Simulation summary

| Crystal | Space group | Case | Theory | Heat of formation [eV atom⁻¹] |
|---|---|---|---|---|
| lithium lanthanum arsenide Li3LaAs2 | P-3m1 | - | r2SCAN+rVV10 | -1.18 |
| CuZn9O10 | P1 | - | r2SCAN+U+rVV10 | -1.57 |
| Mn4Ni4SbAs3 | P-43m | - | r²SCAN | -0.39 |
| NiTe7O15 | P1 | - | r2SCAN+rVV10 | -1.05 |
| iron zirconium fluoride FeZrF7 | P21 | - | r2SCAN+U+rVV10 | -3.41 |
| lithium beryllium phosphide LiBeP | P4/nmm | - | r²SCAN | -0.67 |
| copper palladium oxide CuPdO2 | Cmme | - | r2SCAN+U | -0.76 |
| lithium tin sulfide Li2Sn3S4 | R-3m | - | r2SCAN+rVV10 | -0.69 |
| iron indium gallium oxide Fe6In7GaO21 | P21/m | - | r2SCAN+U | -1.85 |
| hafnium telluride Hf3Te5 | C2/m | - | r2SCAN+rVV10 | -0.94 |
| nickel indium oxide Ni2In2O5 | P1 | - | r2SCAN+U | -1.57 |
| neodymium ruthenium oxide NdRu2O5 | Pnma | - | HSE06 | -1.80 |
| CuAlSn2 intermetallic | Cmmm | - | r²SCAN | -0.03 |
| niobium copper gold arsenide NbCuAu3As3 | C2/m | - | r2SCAN+rVV10 | -0.15 |
| SiI2 | P-3m1 | - | r2SCAN+rVV10 | -0.04 |
| Mg5CBi2 | Cmc21 | - | r2SCAN+rVV10 | -0.13 |
| Ga3ZrO6 | P21/c | - | r²SCAN | -2.42 |
| manganese silicide Mn4Si3 | R-3 | non-spin-polarized | r²SCAN | -0.06 |
| YAl3Se6 | P1 | - | r2SCAN+rVV10 | -1.27 |
| La2Co2S5 | Pnma | - | r2SCAN+rVV10 | -1.58 |
| GeSb2O7 | P21/c | - | r2SCAN+rVV10 | -1.59 |
| sodium mercury oxide Na2HgO2 | I4/mmm | - | r²SCAN | -1.21 |
| Zn3InSi | Amm2 | - | r²SCAN | 0.05 |
| potassium cobalt arsenide KCoAs | P4/nmm | - | r2SCAN+rVV10 | -0.31 |
| (NH4)5KTa6Cl20 | Cm | - | r²SCAN | -1.05 |
| calcium iridium silicide CaIr5Si3 | P4/mmm | - | r²SCAN | -0.56 |
| lithium tantalum oxide Li2TaO3 | Pc | - | r²SCAN | -2.65 |
| Ti2RhCu2Ge2Si2 | P4/nmm | non-spin-polarized | r²SCAN | -0.41 |
| sodium lanthanum manganese oxide NaLaMn2O6 | Pmma | - | r2SCAN+U | -2.40 |
| ZrNiCu2 intermetallic | Pmmn | - | r²SCAN | -0.25 |
| strontium oxide Sr3O2 | Cmcm | - | r²SCAN | -2.36 |
| strontium gallium sulfide SrGaS3 | P21/c | - | r²SCAN | -1.39 |